DFT results

We ran r2SCAN+rVV10 on the reaction Ta(NMe2)5 → C10H29N5Ta* + H* (by C-H scission; Ta(NMe2)5 = pentakis(dimethylamido)tantalum) at a full inhibitor layer of acetylacetone (enol) (bound by Hacac → C5H7O2* + ½ H2; 2.5 per nm²), less one molecule per cell, on bare Ru(0001) (1.57 nm² cell) and found that its atoms-in-molecules (AIM) charge of the reacting Ru atom at the transition state is 0.05 e, its atoms-in-molecules (AIM) charge of the reacting C atom at the transition state is 0.31 e and its atoms-in-molecules (AIM) charge of the reacting H atom at the transition state is -0.04 e.